Calculated properties

Formula, Space group, System, Theory, Remark, Result
"P42/nmc tetragonal Hf0.5Zr0.5O2, Ba on 6.25% of cation sites, compensating O vacancies on 3.12% of O sites", -, "-2% biaxial strain relative to the polar phase's (111) plane, lowest-energy orientation for this phase, one Hf15Zr15Ba2O62 SQS cell", r2SCAN+rVV10, "this method missed its lab check; the tetragonal cell is distorted, and is tetragonal only on average", "average clamped static dielectric constant 25.5; static ε^S_33 in the film frame, fourfold axis at ~55° to the film normal 26.1; smallest principal component of the clamped static dielectric tensor 23.9; intermediate principal static dielectric constant at constant strain 25.6; largest eigenvalue of the static dielectric tensor at fixed strain 27.0"
"TiN (100), bare", -, "reaction Ru(dmbd)(CO)3 → Ru(dmbd)(CO)2* + CO* (Ru(dmbd)(CO)3 = tricarbonyl(2,3-dimethylbutadiene)ruthenium) at a full inhibitor layer of butanal (bound by butanal → C4H7O* + ½ H2; 5.6 per nm²), less one molecule per cell,, 1.78 nm² supercell", rev-vdW-DF2//r2SCAN+rVV10, "not checked against measurements; a higher saddle may lie on the way; a spectator ligand has slipped on or left its metal; from a constrained structure, not a true saddle", "apparent barrier (transition state vs. separated reactants) 1.82 eV; shift of the transition-state energy by the inhibitor, inhibited less uninhibited surface, each at its best site 2.38 eV"
antimonselite (Sb2Se3), -, "Ge on the Sb site, at the 4c position, 6 × Se at ⟨d⟩ = 2.95 Å, under the growth limit most favourable to the dopant (Δμ_Ge = -0.07 eV, Δμ_Sb = -0.1 eV, zero = pure element)", r2SCAN+rVV10 with HSE06 band edges, not checked against measurements, charge-state +3 formation energy (E_F at the VB maximum) -0.68 eV; charge-state +2 formation energy (E_F at the VB maximum) 0.30 eV; charge-state +1 formation energy (E_F at the VB maximum) 0.27 eV; charge-state -1 formation energy (E_F at the VB maximum) 1.02 eV; formation energy ΔE_f with the Fermi level at the center of the bandgap 0.31 eV
cubic Al3Sc, Pm-3m, Mg on the Sc site, r²SCAN, not checked against measurements, "formation energy above that of the most favorable Mg site, at the Al-rich extreme where the formation energy of a native defect falls to zero 0.00 eV; formation energy above that of the most favorable Mg site, at the Sc-rich extreme where the formation energy of a native defect falls to zero 2.65 eV; formation energy relative to the most stable Mg site, at the midpoint of the chemical potential range 0.92 eV"
cubic diamond (C), -, "N interstitial, charge state q = 0, spin S = 1/2", HSE, "from a small supercell, whose images affect the defect strongly", d_NN(N–C) 1.26 Å; N–C stretching force constant for the nearest C atom 69.5 eV/Å²; d(N–C) for the 2nd–3rd nearest C atoms 1.38 Å; N–C stretching force constant for the 2nd to 3rd nearest C atoms 32.7 eV/Å²
InP (F-43m) with Si replacing 3.7% of the In atoms (7.3×10²⁰ cm⁻³), -, "regular array of uncharged dopant atoms, r2SCAN+rVV10-optimized cell of the undoped host, spin-orbit effects omitted", HSE06 on r2SCAN geometries, not checked against measurements, "ΔE of the lowest split CBM level (doped minus undoped) -0.261 eV; spectral weight of the lowest level formed by splitting of the conduction band edge E_c 80 %; E(2nd-lowest split CBM level, doped) − E_CBM(undoped) 0.492 eV; unfolding weight of the second CBM sublevel in order of increasing energy 19 %"
bare (111) face of Pt, -, "one impact of a neutral 14.3 eV Xe atom, 45° off-normal incidence, aimed along a line 1.84 Å from one top-layer Pt atom and 1.91 Å from another, substrate temperature 0 K, depths relative to the highest substrate atom, negative above it", r2SCAN molecular dynamics, "one trajectory, not a mean", distance from the projectile to the nearest atom at 90.2 fs 2.22 Å; distance from the projectile to the nearest atom at 108.2 fs 2.15 Å; distance from the projectile to the nearest atom at 116.3 fs 2.10 Å; distance from the projectile to the nearest atom at 129.3 fs 2.28 Å; distance from the projectile to the nearest atom at 170.5 fs 3.24 Å; distance from the projectile to the nearest atom at 210.8 fs 3.87 Å
InGaZnO4 (amorphous), -, "O atom (bonded to 2 Ga and 1 Zn; 2.77 Å from the defect) at an O vacancy holding one H (charge -1; as H on metal; the missing O was bonded to 1 Ga and 2 Zn; nearest metals Zn at 1.9 Å, Ga at 2.0 Å, Zn at 2.1 Å, Ga at 2.6 Å and Zn at 2.9 Å)", LAK on r2SCAN geometries, "such values missed their lab check; a learned potential made the glass; metals trap two of the electrons, and in HSE06 such forms are almost never as stable as charge +1; includes a lasting rearrangement of the glass", oxygen-17 quadrupolar coupling C_Q 4.94 MHz
Ga2S3 monolayer (α-In2Se3 prototype), -, "biaxial strain: +1%, starting geometry for relaxation: polar, metal coordination: 4 (bottom), 6 (top)", HSE06 on r2SCAN+rVV10 geometries, not checked against measurements, calculated bandgap energy 2.68 eV
"antipolar Pbca phase of HfO2 with Gd and Nb substituted on 6.25% and 6.25% of the cation sites, respectively", -, "relaxed lattice parameters and positions (zero stress), one Hf28Gd2Nb2O64 SQS, no configurational averaging", LDA, not checked against measurements, pseudocubic short-axis length 4.966 Å; intermediate edge length of the pseudocubic cell 5.017 Å; long-axis lattice parameter of the pseudocubic cell 5.186 Å
cubic BAs, F-43m, "H interstitial, at the lowest point of the migration energy curve", GGA-PBEsol, not checked against measurements, "ΔV_rel (q = -1, E_F = E_V) 5.6 Å³; relaxation volume at charge -1, Fermi level at the bottom of the conduction band 6.7 Å³"
an isolated pair of neutral P and Tl atoms, -, "lowest electronic state found, the interaction energy over the bare nuclei's repulsion", scalar-relativistic r2SCAN, not checked against measurements, screening function φ(0.6 Å) 0.0341; screening function φ(0.7 Å) 0.0239; screening function φ(0.8 Å) 0.0167; screening function φ(0.9 Å) 0.0115
Li2AgIn, F-43m, -, r²SCAN, not checked against measurements, Li s-state weight in the summed PDOS at E_F 6 %; percentage Li p character of the projected density of states at the Fermi level 6 %; Ag s-state weight in the summed PDOS at E_F 4 %; percentage Ag p character of the projected density of states at the Fermi level 4 %; Ag d contribution to the projected density of states at the Fermi level 5 %; In s-state weight in the summed PDOS at E_F 4 %
gas-phase reaction BiH2(vinyl) → BiH + C2H4, -, -, ωB97M-V//PBE0-D3(BJ), not checked against measurements; the products need a change of spin, Δ‡H at 298 K (one step) 123.6 kJ mol⁻¹; single-step barrier height in Gibbs free energy at 298 K and 1 bar 125 kJ mol⁻¹; single-step barrier height in Gibbs free energy at 500 K and 1 bar 125 kJ mol⁻¹; single-step barrier height in Gibbs free energy at 700 K and 1 bar 126 kJ mol⁻¹
a free-standing (100) film of 12 cation layers cut from monoclinic (P21/c) HfO2, -, bare, r2SCAN+rVV10, this method missed its lab check, "interlayer relaxation between cation layers 1 and 2 relative to the bulk (numbered from the surface, averaged over both faces) -2.2 %; interlayer relaxation between cation layers 2 and 3 relative to the bulk (numbered from the surface, averaged over both faces) 0.2 %; interlayer relaxation between cation layers 3 and 4 relative to the bulk (numbered from the surface, averaged over both faces) -0.1 %; interlayer relaxation between cation layers 4 and 5 relative to the bulk (numbered from the surface, averaged over both faces) 0.0 %; interlayer relaxation between cation layers 5 and 6 relative to the bulk (numbered from the surface, averaged over both faces) 0.0 %; interlayer relaxation between cation layers 6 and 7 relative to the bulk (numbered from the surface, averaged over both faces) 0.0 %"
gaseous ReO2(NH2), -, name: amidodioxorhenium, binary-encounter-Bethe (BEB) theory on Hartree-Fock orbitals with an ωB97M-V threshold, not checked against measurements; Hartree-Fock's electronic state may differ from DFT's, total electron-impact ionization cross section Q_ion(10 eV) 0.107 Å²; total electron-impact ionization cross section Q_ion(12 eV) 0.383 Å²; total electron-impact ionization cross section Q_ion(15 eV) 1.01 Å²; total electron-impact ionization cross section Q_ion(20 eV) 2.75 Å²; total electron-impact ionization cross section Q_ion(30 eV) 5.63 Å²; total electron-impact ionization cross section Q_ion(50 eV) 8.25 Å²